Task: estimate the HISS result for magnesium on gallium's site with extra hydrogen near the interface of amorphous SiO2 on amorphous InGaZnO4, model 2 (3.9 Å from interface 1 on the amorphous InGaZnO4 side) (remark: one site in one model; shallow levels aren't counted).
Answer: stable charge with the Fermi level at the VBM of amorphous InGaZnO4 2 e and stable charge with the Fermi level at the CBM of amorphous InGaZnO4 0.00 e